DFT results

When the (11-20) CsClF6 surface in R-3m (8.6 Å film) is calculated with r²SCAN, the ionization potential is 7.90 eV. When the (11-20) ScTaN2 surface in P6_3/mmc (4.6 Å film) is calculated with GGA-PBEsol, the surface energy is 3.13 J/m². When Pt5CuP in P4/mmm is calculated with HSE, the density of states within about 0.4 eV of the Fermi level is 0.541 states/eV per atom. We ran HSE on Ca4AgAuCu8As6 in I-42m (remark: doubtful: it includes the strain energy of another functional's geometry) and found that its energy of mixing from Ca2AgCu4As3 and Ca2AuCu4As3 in the P-4m2 structure is -0.458 meV/atom. When a neutral Y interstitial in YIrBi in P31m (27-atom cell) is calculated with r²SCAN, the largest shift of a host atom is 3.012 Å. When U2AsN2 in P-3m1 is calculated with OFR2, the net magnetic moment is 0.60 μB per atom. When V2IrTe6 in C2/m is calculated with GGA-PBEsol, the net magnetic moment is 0.33 μB per atom. When Ru4RhAl5 in P4/mmm is calculated with GGA-PBEsol, the lowest optical phonon at the zone centre (negative if imaginary) is 85.99 cm⁻¹. When H3OBr in R3m is calculated with r2SCAN+D3(BJ), the hole mass (harmonic mean over directions) is 1.336 m_e. When HfV6P4 in P-6m2 is calculated with BLYP, the density of states within about 0.4 eV of the Fermi level is 0.865 states/eV per atom. We ran r²SCAN on the (100) TiPtNiZn surface in I-4m2 (5.7 Å film) and found that its surface energy is 2.17 J/m². When Ni24CrGe11 in P-62m is calculated with MS-PBEl, the density of states within about 0.4 eV of the Fermi level is 0.609 states/eV per atom, the spin polarisation near the Fermi level is 5.31 % and the largest spin moment on one atom is 2.984 μB. When ZrTiSnS6 in R3 is calculated with HSE06+D3(BJ), the calculated band gap is 0.98 eV. We ran GGA-PBEsol on P substituting for C in LaCo3CuC in P6/mmm (1 in 6) and found that its substitution energy is -0.99 eV. We ran PBE0 on Ag2Cu2AlInGa2Se4Te4 in C2 and found that its calculated band gap is 1.89 eV. We ran r2SCAN+D3(BJ)-ATM on HfTiGaC in P-3m1 and found that its density of states within about 0.4 eV of the Fermi level is 0.335 states/eV per atom.